- single V adatom at a close-packed step on V(110): transition-state theory on RPBE with PBEsol's prefactor (remark: the same calculation in r2SCAN+rVV10 missed its lab check on barriers; functionals disagree on its spin) ledge-diffusion hop rate per path along the step bottom at 25 °C 1.1e+09 s⁻¹, ledge-diffusion hop rate per path along the step bottom at 100 °C 5.6e+09 s⁻¹, ledge-diffusion hop rate per path along the step bottom at 250 °C 3.4e+10 s⁻¹, ledge-diffusion hop rate per path along the step bottom at 400 °C 9.4e+10 s⁻¹
- TaB2 [P6/mmm, hexagonal], Li interstitial (Li_i): PBEsol on r²SCAN geometries (remark: not checked against measurements; it pushes an atom of B off its site) solution energy of Li relative to bulk Li 6.09 eV
- amorphous In-Ga oxide (In:Ga = 1:5), O atom (bonded to 3 Ga; 2.26 Å from the defect) at interstitial H (charge -1; as a hydroxyl; nearest metals Ga at 2.2 Å, Ga at 2.3 Å, Ga at 2.3 Å, Ga at 2.6 Å and Ga at 2.7 Å): LAK on r²SCAN geometries (remark: such values missed their lab check; a learned potential made the glass; metals trap two of the electrons, and in HSE06 such forms are almost never as stable as charge +1; includes a lasting rearrangement of the glass) ¹⁷O quadrupole coupling constant (C_Q) 4.72 MHz
- hydroxylated monoclinic HfO2(-111) with terminal and bridging OH densities of 2.3 and 2.3 nm⁻² respectively, band of the wag of H bonded to Hf and Si (mixed with the bend of OH bonded to two Hf; the lower in wavenumber of 2 such; one mode per cell) at the reacting site after the step O-H* + SiH3(NSi2H6) → O-SiH3* + disilazane, 1.3 nm² cell: r²SCAN+rVV10 (remark: such values missed their lab check in r2SCAN+rVV10; the product may have lower forms) harmonic frequency 862 1/cm, harmonic band position after H → D exchange 629 1/cm
- B at the Σ19 symmetric tilt grain boundary of bcc W with boundary plane (116) and tilt axis [1-10], one solute atom per 0.62 nm²: r²SCAN (remark: this method missed its lab check) min E_seg vs. interstitial solute in bulk W (E_seg < 0: segregation favored) -4.09 eV
- (0001)-oriented α-Al2O3 with a hydroxylated surface, 15.3 bridge-bonded OH per nm², reaction O-H* + O-TaCl4* → (O)2TaCl3* + HCl (later ligand exchange; following O-H* + TaCl5 → O-TaCl4* + HCl; the grafted Ta is bonded to one O and two OH of the surface), 1.37 nm² cell: r²SCAN+rVV10 transition-state interatomic distance of the H–Cl bond made in the reaction 1.44 angstrom, R(O-H) in the transition-state geometry, bond broken 1.32 angstrom, R(Ta-Cl) in the transition-state geometry, bond broken 3.39 angstrom, lower bound on the TS imaginary frequency 79 1/cm
- hydroxylated m-ZrO2(-111) with 4.5 bridging OH per nm², reaction O-H* + Sn(NMe2)4 → O-Sn(NMe2)3* + HNMe2 (first ligand exchange), 1.33 nm² cell: HSE06-D3(BJ)//r²SCAN+rVV10 (remark: r2SCAN+rVV10 missed its lab check on barriers) barrier height ΔE‡ referenced to the adsorbed reactant state 0.07 eV, ΔE_TS (vs. separated reactants) -2.31 eV, back-reaction barrier from the surface-bound products 0.18 eV
- cubic Sc2O3 [Ia-3, cubic], As interstitial (As_i), in the lowest form on its migration path: GGA-PBEsol (remark: not checked against measurements) minimum principal component of the elastic dipole tensor, charge state -1, Fermi level at the valence band maximum (positive for expansion) 15.6 eV, elastic dipole tensor, middle principal component, q = -1, E_F at VBM, positive if the defect expands the lattice 18.8 eV, P_max(q = -1, E_F = E_VBM), largest eigenvalue of the elastic dipole tensor (positive = expansion) 30.9 eV
- a 6-atom Sb cluster on bare wurtzite ZnO(10-10), lowest form found, unreacted with the surface: GGA-PBEsol (remark: the same calculation in r2SCAN+rVV10 missed its lab check; a larger cell may hold a lower, longer shape) per-atom dissociation energy of the supported cluster into isolated adatoms 1.17 eV, adatom detachment energy (one atom, final state an isolated adatom) 1.74 eV, average energy per atom needed to remove all atoms of the cluster from the surface to vacuum as free atoms 3.01 eV, dissociation energy into adsorbed 4-atom and 2-atom clusters 0.64 eV, dissociation energy into adsorbed 3-atom and 3-atom clusters 1.17 eV
- CH3OH adsorbed on Rh(211) precovered with 1.7 (EtCp) per nm², 1.78 nm² cell: rev-vdW-DF2 adsorbate net charge from Bader charge analysis -0.01 e, work function change upon adsorption, ΔΦ -0.10 eV, highest-frequency harmonic mode of the adsorbate 3201 1/cm
- amorphous In-Ga oxide (In:Ga = 1:2), O atom (bonded to 1 In and 2 Ga; 3.06 Å from the defect) at an O vacancy (charge 0; the missing O was bonded to 2 In and 1 Ga; nearest metals In at 1.6 Å, Ga at 1.8 Å, In at 2.7 Å, Ga at 3.0 Å and Ga at 3.3 Å): LAK on r²SCAN geometries (remark: such values missed their lab check; a learned potential made the glass) ¹⁷O quadrupole coupling constant (C_Q) 4.17 MHz
- a Ga vacancy near the interface of HfO2 on GaN(0001), 6.1 Å into the GaN from interface 1, the Ga face, (0001), of GaN against HfO2, at a site bonded to 4 N: r²SCAN (remark: one site in one model; a metastable level in HSE06; the defect moves or rebonds away from this site; the same calculation in HSE06 missed its lab check) thermodynamic charge transition level ε(+3/+2) referenced to the GaN valence band maximum 0.42 eV
- amorphous indium-gallium oxide (2:1 In:Ga), O atom (bonded to 4 In at 2.16 to 2.34 Å), defect-free, quenched sample 8: HSE06 on r²SCAN geometries (remark: such values missed their lab check; a learned potential made the glass) ¹⁷O quadrupole coupling constant (C_Q) 1.61 MHz
- transport of a substitutional Cl atom with an accompanying vacancy on the Ir sublattice along the Σ3 (111)[1-10] symmetric tilt grain boundary of CsCl-prototype IrAl: GGA-PBEsol (remark: not checked against measurements) energy of the defect at the boundary minus that of the same defect in bulk IrAl -2.56 eV
- Si2CN4 [Aea2, orthorhombic], Ti substitutional on C (Ti_C), with the pure elements as reservoirs: HSE (remark: a hybrid suits this metal reservoir poorly; not checked against measurements) formation energy at the VBM for charge state -3 13.58 eV, formation energy at the VBM for charge state -4 19.28 eV
- clean Si(001)-(2×1) surface, ε_xx = ε_yy = −1.5%, reaction P (second layer) + Si (top layer) → P (top layer) + Si (second layer) (direct exchange between the top two layers; the two bonded atoms swap places directly, with no adatom or vacancy to help), 2.29 nm² cell: RPBE//r²SCAN+rVV10 (remark: not checked against measurements; a higher saddle may lie on the way; its electronic state is in doubt) energy barrier from a local minimum to a saddle point, largest along the path 1.23 eV, backward barrier, largest climb from a minimum to a saddle 1.86 eV
- gaseous Hf(allyl)(NMe2)3, name: (allyl)tris(dimethylamido)hafnium: binary-encounter-Bethe (BEB) theory on G0W0 levels//ωB97X-D3(BJ) (remark: not checked against measurements) σ_ion (total, electron impact, 8 eV) 0.122 Å², σ_ion (total, electron impact, 10 eV) 1.65 Å², σ_ion (total, electron impact, 12 eV) 3.55 Å², σ_ion (total, electron impact, 15 eV) 7.69 Å², σ_ion (total, electron impact, 20 eV) 16.6 Å², σ_ion (total, electron impact, 30 eV) 29.1 Å²
- amorphous phase of In-Ga-Zn-O with 4:2:3 cation stoichiometry, O atom (bonded to 3 In and 1 Zn; 3.06 Å from the defect) at an O vacancy (charge 0; the missing O was bonded to 2 In and 2 Zn; nearest metals Zn at 1.8 Å, In at 1.9 Å, Zn at 2.1 Å, In at 2.4 Å and Ga at 3.4 Å): HSE06 on r²SCAN geometries (remark: such values missed their lab check; a learned potential made the glass) ¹⁷O quadrupole coupling constant (C_Q) 4.95 MHz
- zinc-blende GaAs [F-43m], B on Ga's site next to a vacancy of As, net spin 1 μB at charge 0 and 0 μB at charge -1, in a metastable form at charge 0: HISS (remark: the same atoms are lower as another defect; a lower electronic state was found; the pair isn't bound at some charges; one vibration describes it poorly; such barriers missed their lab check, and real ones can be far lower) classical barrier for electron capture at charge state 0 (configuration-coordinate diagram) 0.00 eV, ΔE_b for e⁻ capture (Marcus), initial charge state 0 0.00 eV
- amorphous In-Zn oxide (In:Zn = 1:2), O atom (of a hydroxyl; neighbours Zn at 1.99 Å (which has 3 O), In at 2.17 Å (6 O), In at 2.30 Å (6 O); H at 1.025 Å; 1.03 Å from the defect) at interstitial H (charge -1; as a hydroxyl; nearest metals Zn at 2.3 Å, Zn at 2.5 Å, In at 2.6 Å, In at 2.6 Å and In at 2.8 Å): HSE06 ΔSCF on r²SCAN geometries (remark: a learned potential made the glass; it may ionize in a larger cell; metals trap two of the electrons, and in HSE06 such forms are almost never as stable as charge +1; includes a lasting rearrangement of the glass; without the cell's charged background, about 0.2 eV higher per unit of positive charge) E_B(O 1s) − ⟨E_B(O 1s, defect-free film)⟩ 1.15 eV
- amorphous phase of In-Ga-Zn-O with 1:4:1 cation stoichiometry, O atom (of a hydroxyl; neighbours Ga at 1.89 Å (which has 4 O), In at 2.35 Å (6 O), Zn at 2.38 Å (5 O); H at 0.970 Å; 0.97 Å from the defect) at interstitial H (charge +1; as a hydroxyl; nearest metals Ga at 2.4 Å, In at 2.7 Å, Ga at 3.0 Å, Zn at 3.1 Å and Ga at 3.4 Å), 1 eV broadening, energy scale calibrated to ZnO's measured peak: r²SCAN with half a core hole (remark: not checked against measurements; a learned potential made the glass) O K-edge XAS peak cross-section (1st of 3 peaks) 1.43 Mb, O K-edge XAS intensity at the top of peak 2 of 3 (as a cross section) 1.10 Mb, O K-edge XANES intensity at the top of peak 3 of 3 (as a cross section) 0.66 Mb
- splitting off of C from adsorbed CCCC, leaving adsorbed CCC, on Si-terminated tetragonal WSi2(112): rev-vdW-DF2 (remark: the surface itself rearranges) modulus of the imaginary harmonic frequency of the transition structure on a rigid slab 244 1/cm
- the first intermediate in the aqueous cleavage of the Ge-O bond of Ge(OH)-OGeOH (a cluster model of GeO) by HF with H3O⁺, 3 further explicit waters, etchant at 1 mol/L, its parts already together, associative path; at this point: adduct: B3LYP-D4/C-PCM Ge–O distance to the leaving group 1.835 angstrom
- ZrHfO4 [Pc, monoclinic], Ta-C pair (Ta_Hf–C_O), polar orthorhombic phase, Hf and Zr in alternate (001) planes, charge +3, on the O site with 2 Hf at 2.04 to 2.13 Å and 1 Zr at 2.17 Å: r²SCAN (remark: such values missed their lab check) initial-state chemical shift of the oxygen 1s binding energy for one atom 1.6 Å from the centre of the defect, referenced to the perfect lattice 2.33 eV, initial-state chemical shift of the oxygen 1s binding energy for one atom 1.8 Å from the centre of the defect, referenced to the perfect lattice 2.08 eV, initial-state chemical shift of the oxygen 1s binding energy for one atom 2.3 Å from the centre of the defect, referenced to the perfect lattice 1.18 eV, initial-state chemical shift of the oxygen 1s binding energy for one atom 2.5 Å from the centre of the defect, referenced to the perfect lattice 0.94 eV, initial-state chemical shift of the oxygen 1s binding energy for one atom 3.0 Å from the centre of the defect, referenced to the perfect lattice 0.43 eV, initial-state chemical shift of the oxygen 1s binding energy for one atom 3.1 Å from the centre of the defect, referenced to the perfect lattice 0.88 eV